Simulation summary

K4ZnSb2 [C222_1, orthorhombic] | GGA-PBEsol | ΔHf: -0.40 eV atom⁻¹
Al2AsPO8 [P222, orthorhombic] | PBE+D3 (remark: doubtful: it includes the strain energy of another functional's geometry) | ΔHf: -1.93 eV atom⁻¹
TiSnS4 [P2/m, monoclinic] | PBE+D3(BJ) | ΔHf: -0.91 eV atom⁻¹
Cd4As2Se [P-6m2, hexagonal] | LDA | ΔHf: -0.06 eV atom⁻¹
SrAl2Ge2 [P-3m1] | GGA-PBE | ΔHf: -0.39 eV atom⁻¹
Co7Ga6Ge2 [Fd-3m, cubic] | GGA-PBE | ΔHf: -0.21 eV atom⁻¹
LiNbO3 [P4mm] | GGA-PBE | ΔHf: -2.56 eV atom⁻¹ [lab value: LiNbO3 (hexagonal, R3c): formation enthalpy -1365.2 kJ/mol (298 K)]
Sc2SeTe2 [Cm, monoclinic] | PBE+D3(BJ) | ΔHf: -1.23 eV atom⁻¹